Computed values

Crystal & Symmetry & Method & Zero-point shift of the gap [meV] & Shift of the gap at 300 K from the static crystal's [meV] & Change of the gap with temperature near 300 K [meV/K] \\
\hline
Rb3BrCl2 & P4/mmm & PBEsol's harmonic phonons, and in part a learned potential's expansion of a structure that it relaxed and DFT didn't & -308 & -842 & -2.193 \\